First-principles data

BaSrSn2Se4 [P2/m] | r²SCAN+rVV10 | hole effective mass at 8° from the c* axis 0.40 mₑ | m_h* (8° from a) 0.52 mₑ | b-axis hole effective mass 0.64 mₑ
Sb2SeS2 [Pnma] | r²SCAN+rVV10 | b-axis hole effective mass 0.083 mₑ | hole effective mass along [100] 0.39 mₑ | m_h* (∥ c) 0.53 mₑ
Rb2ZnSnCl6 [P1] | r²SCAN+rVV10 | hole effective mass at 10° from the c* axis 0.72 mₑ | hole effective mass m_h* at 16° to the [1−10] axis 3.0 mₑ | hole effective mass m_h* at 15° to the [110] axis 6.5 mₑ
CrV3O8 [Cm] | r²SCAN+U | b-axis hole effective mass 2.3 mₑ | hole effective mass m_h* at 11° to the [101] axis 14 mₑ
BaHfS3 [R-3] | r²SCAN+rVV10 | ab-plane hole mass 1.8 mₑ | m_h* (∥ c) 0.93 mₑ
K2(PF6)Br [C2/m] | r2SCAN | b-axis hole effective mass 32 mₑ | m_h* (6° from a) 34 mₑ
Sr2OClF [C2/m] | r2SCAN | b-axis hole effective mass 3.3 mₑ | hole effective mass along [100] 27 mₑ
C10H24Cl3CuN [P-1] | r²SCAN+rVV10 | hole effective mass m_h* at 8° to the [1−10] axis 28 mₑ
Ag2MgF4 [Cmmm] | r2SCAN | b-axis hole effective mass 2.6 mₑ | hole effective mass along [100] 6.3 mₑ
(H5O2)2(SeO4) [P-421c] | r²SCAN+rVV10 | ab-plane hole mass 21 mₑ
B2O3-I | r2SCAN | ab-plane hole mass 9.4 mₑ | m_h* (∥ c) 8.7 mₑ
Na2Co3O6 [C2/m] | r²SCAN+U | b-axis hole effective mass 5.2 mₑ | effective mass of holes at 3° to the bc-plane normal 11 mₑ | hole eff. mass (3° from c) 32 mₑ
CaCeAg2Br8 [P2/m] | r²SCAN+rVV10 | b-axis hole effective mass 0.82 mₑ | hole effective mass m_h* at 16° to the [101] axis 7.9 mₑ | hole effective mass m_h* at 13° to the [10−1] axis 43 mₑ
Cs3RbTe2 [P-4m2] | r²SCAN+rVV10 | ab-plane hole mass 3.9 mₑ | m_h* (∥ c) 2.2 mₑ
MgSe [R3m] | r²SCAN+rVV10 | ab-plane hole mass 2.4 mₑ | m_h* (∥ c) 0.92 mₑ
MnHfF6 [C2/m] | r²SCAN+U+rVV10 | m_h* along [10−1] 0.90 mₑ | m_h* along [101] 3.7 mₑ
Hg2OCl [C2/c] | r2SCAN | b-axis hole effective mass 0.98 mₑ | hole effective mass m_h* at 9° to the [10−1] axis 1.2 mₑ | hole effective mass m_h* at 23° to the [101] axis 2.8 mₑ
Tl2CrPu3O12 [C2/m] | r2SCAN | hole eff. mass (11° from c) 1.5 mₑ | effective mass of holes at 11° to the bc-plane normal 7.3 mₑ | b-axis hole effective mass 9.4 mₑ
C7H9NO3 [P212121] | r²SCAN+rVV10 | hole effective mass along [100] 7.0 mₑ | b-axis hole effective mass 27 mₑ
Pd3P2Se6S2 [P-3m1] | r²SCAN+rVV10 | ab-plane hole mass 1.8 mₑ | m_h* (∥ c) 1.9 mₑ
La3ScSe6 [Cmc21] | r²SCAN+rVV10 | m_h* (∥ c) 1.1 mₑ | hole effective mass along [100] 3.5 mₑ | b-axis hole effective mass 11 mₑ
KCa3SbO6 [R-3c] | r2SCAN | ab-plane hole mass 3.5 mₑ | m_h* (∥ c) 6.8 mₑ
CdI2-type SiS2 | r²SCAN+rVV10 | ab-plane hole mass 0.41 mₑ | m_h* (∥ c) 4.4 mₑ
RbKNpBr6 [P-31c] | r²SCAN+rVV10 | m_h* (∥ c) 4.1 mₑ